DFT results

Task: estimate the r2SCAN+rVV10 result for CsGa2Bi2 (I4/mmm).
Answer: ε″ (interband, 0.5 eV) 0.46, ε″ (interband, 0.75 eV) 0.85, ε″ (interband, 1 eV) 1.6, ε″ (interband, 1.25 eV) 2.6, ε″ (interband, 1.5 eV) 8.7 and ε″ (interband, 2 eV) 13